{"compound": "gaseous Cu(allyl)", "system": "name: (allyl)copper", "method": "ωB97M-V//ωB97X-D3(BJ)", "remark": "not checked against measurements", "vertical ionization energy [eV]": 7.77, "adiabatic ionization energy [eV]": 7.25, "vertical electron affinity [eV]": 0.51, "adiabatic electron affinity (the anion is rearranged) [eV]": 0.58, "anion vertical detachment energy (the anion is rearranged) [eV]": 0.62}
{"compound": "α-quartz SiO2", "space_group": "P3221", "system": "interstitial O, charge 0, C1 symmetry, local vibrational mode: the highest of 2, in a phonon gap", "method": "r2SCAN meta-GGA", "share of the mode's kinetic energy (on an O 1.48 Å from the defect's O)": 0.47, "share of the mode's kinetic energy (on the defect's O)": 0.31, "share of the mode's kinetic energy (on a nearby Si)": 0.09, "share of the mode's kinetic energy (on a Si 1.65 Å from the defect's O)": 0.04, "angle of the motion from the c axis (for the defect's O) [degrees]": 28}
{"compound": "the gas-phase dissociative ionization e⁻ + TiCl4(OMe2) → TiCl4⁺ + Me2O + 2 e⁻", "method": "B2GP-PLYP-D3(BJ)//ωB97X-D3(BJ)", "remark": "not checked against measurements", "thermochemical threshold energy at 0 K [eV]": 11.73}
{"compound": "2D SnS (monolayer, SnS prototype)", "system": "at +2% strain along the zigzag axis with the other axis held, uniform polarization reversal at fixed lattice", "method": "DFT (PBEsol)", "remark": "not checked against measurements; rough", "barrier out of a deeper well on the path [meV per 4-atom cell]": 4.00}
{"compound": "bare W(110) surface", "system": "reaction Ta(NMe2)5 → Ta(NMe2)4* + NMe2* (Ta(NMe2)5 = pentakis(dimethylamido)tantalum) at a full inhibitor layer of aniline (bound by aniline → C6H6N* + ½ H2; 2.0 per nm²), slab cell with a surface area of 1.48 nm²", "method": "rev-vdW-DF2//r2SCAN+rVV10", "remark": "not checked against measurements", "transition-state energy (relative to the separated reactants) [eV]": 0.72, "activation barrier (from the adsorbed state) [eV]": 1.67, "shift of the transition-state energy by the inhibitor (inhibited less uninhibited surface, each at its best site) [eV]": 2.75}
{"compound": "initially clean amorphous HfO2 after adsorption of 2.5 HF/nm²", "system": "removal of one surface atom as H2O(g), A = 1.20 nm² per surface cell", "method": "r2SCAN+rVV10", "remark": "not checked against measurements; a rebuilt layer, which a real surface needn't reach; an upper bound; one patch of a glass that a learned potential made", "removal energy (at the easiest site found, with any ligands taken from the surface) [eV]": 2.36}
{"compound": "a-SiCN:H with 21 at.% H (modeled as Si46N32C26H28)", "system": "5 cells, 132 atoms per cell", "method": "r2SCAN+rVV10", "remark": "the glass is a bond-switching model; the gap may be that of defects", "calculated median gap at Γ with tail states [eV]": 1.91}
{"compound": "ZnGaInO4", "space_group": "P2/m, monoclinic", "system": "lithium–tin defect pair (Li_Zn–Sn_In), cation-ordered cell, minimum-energy defect configuration for every charge state", "method": "HSE06 hybrid DFT", "remark": "the pair may not be bound; the supercell may bias an open shell's anisotropy; not checked against measurements", "lowest principal value of the elastic dipole (positive if it expands the crystal) (charge +1, Fermi level at the valence band top) [eV]": -3.4, "middle principal value of the elastic dipole (positive if it expands the crystal) (charge +1, Fermi level at the valence band top) [eV]": -2.5, "highest principal value of the elastic dipole (positive if it expands the crystal) (charge +1, Fermi level at the valence band top) [eV]": 1.5}